Computed values

Calculations on the 151Eu Mössbauer spectrum of EuLiSiO4 in P21/c with r²SCAN yield a Eu Mössbauer shift δ (w.r.t. EuF3) of 1.5 mm/s.

Calculations on the 151Eu Mössbauer spectrum of Pb2EuAl3O8 in Pn-3m with r²SCAN yield a Eu Mössbauer shift δ (w.r.t. EuF3) of 0.3 mm/s.

With r²SCAN, we obtain for the 151Eu Mössbauer spectrum of EuCaP2O7 in P-1 a Eu Mössbauer shift δ (w.r.t. EuF3) of -14.7 mm/s, a quadrupole coupling eQV_zz at the Eu site of -12.91 mm/s, a Vzz(Eu) of -10.3 ×10²¹ V/m² and a ηQ(Eu) of 0.83.

With r²SCAN, we obtain for the 151Eu Mössbauer spectrum of EuCuC2O6 in C2/c a Eu Mössbauer shift δ (w.r.t. EuF3) of -6.5 mm/s.

With r2SCAN+rVV10, we obtain for the 151Eu Mössbauer spectrum of PbEu2SnTe4 in P4/mmm a Eu Mössbauer shift δ (w.r.t. EuF3) of -11.6 mm/s, a quadrupole coupling eQV_zz at the Eu site of 1.39 mm/s, a Vzz(Eu) of 1.11 ×10²¹ V/m² and a ηQ(Eu) of 0.03.

With r²SCAN, we obtain for the 151Eu Mössbauer spectrum of Lu2EuO4 in Pnma a Eu Mössbauer shift δ (w.r.t. EuF3) of -11.9 mm/s, a quadrupole coupling eQV_zz at the Eu site of -6.35 mm/s, a Vzz(Eu) of -5.05 ×10²¹ V/m² and a ηQ(Eu) of 0.79.

With r²SCAN, we obtain for the 151Eu Mössbauer spectrum of Rb2KEuF6 in P21/c a Eu Mössbauer shift δ (w.r.t. EuF3) of 2.3 mm/s.

Calculations on the 151Eu Mössbauer spectrum of ZnEuH4 in Pnma with r²SCAN yield a Eu Mössbauer shift δ (w.r.t. EuF3) of -12.6 mm/s, a quadrupole coupling eQV_zz at the Eu site of 7.40 mm/s, a Vzz(Eu) of 5.89 ×10²¹ V/m² and a ηQ(Eu) of 0.41.